DFT results

free-standing (001) slab of monoclinic (P21/c) HfO<sub>2</sub> with 6 cation layers, 2×1 cell, bare, doped with 1 N for O and 1 F for O per 53 Å² cell, dopants in the second cation layer; LDA on r2SCAN+rVV10 geometries (remark: not checked against measurements); E<sub>sol</sub>(N), HF and NH<sub>3</sub> consumed, H<sub>2</sub>O released: 1.831 eV per N; change in E<sub>vac</sub>(dopant side) − E<sub>vac</sub>(far side) due to doping: -0.39 eV
free-standing (001) slab of monoclinic (P21/c) ZrO<sub>2</sub> with 6 cation layers, 2×1 cell, bare, doped with 2 N for O and 1 O vacancy per 54 Å² cell, dopants in the second cation layer; PBEsol on r2SCAN+rVV10 geometries (remark: not checked against measurements; includes a move of the O vacancy to the surface); solution energy with NH<sub>3</sub> consumed and H<sub>2</sub>O released: 2.658 eV per N; change in E<sub>vac</sub>(dopant side) − E<sub>vac</sub>(far side) due to doping: -1.14 eV